Calculated properties

Rh2Pt (I4/mmm), (110) surface, 9.5 Å film / DFT (r2SCAN) / density of states within about 0.2 eV of the Fermi energy 1.709 states/eV per atom
Pd5Mo, thin (10-10)-oriented layer, ~8 Å thick ({11-20} of the parent hexagonal lattice), outermost Pd replaced by Ni / DFT (PBEsol) / density of states within about 0.2 eV of the Fermi energy 1.351 states/eV per atom / spin polarization near the Fermi level -10.42 %